Computed values

Crystal, Symmetry, Case, Functional, Result
gallium niobate, C2/m, biaxially strained by -1.5% in the (001) plane, DFT-PBEsol, calculated band gap 3.6 eV
Li2MgSiSe3S, P1, -, hybrid DFT (HSE06), volume 23 Å³/atom